Computed values

When orthorhombic cesium osmiamate (space group Pnma, no. 62) is calculated with HSE06, the clamped-ion dielectric permittivity ε(∞) is 2.72, the index of refraction is 1.65, the double refraction is 0.033, the R (below E_g) is 0.060 and the α_el is 10.8 Å³ per formula unit.
When monoclinic lanthanum yttrium oxide (space group C2, no. 5) is calculated with HSE06, the clamped-ion dielectric permittivity ε(∞) is 3.66, the index of refraction is 1.91, the double refraction is 0.004, the R (below E_g) is 0.098 and the α_el is 9.33 Å³ per formula unit.
We ran HSE06 on monoclinic Cs₃VO(CO₃)(O₂)₂ (space group Cm, no. 8) and found that its clamped-ion dielectric permittivity ε(∞) is 2.59, its index of refraction is 1.61, its double refraction is 0.006, its R (below E_g) is 0.054 and its α_el is 20.4 Å³ per formula unit.
When rhombohedral neptunyl fluoride (space group R3̄m, no. 166) is calculated with r2SCAN+rVV10 and HSE06, the clamped-ion dielectric permittivity ε(∞) is 2.62, the ionic part of the relative permittivity is 3.27, the index of refraction is 1.62, the double refraction is 0.101, the R (below E_g) is 0.056 and the α_el is 6.34 Å³ per formula unit.